Crystal; Symmetry; Method; Mean Bader charge on barium atoms [e]; Mean Bader charge on neodymium atoms [e]; Mean Bader charge on antimony atoms [e]; Mean Bader charge on oxygen atoms [e]
Ba2NdSbO6; Fm-3m; r²SCAN; 1.59; 2.17; 3.05; -1.40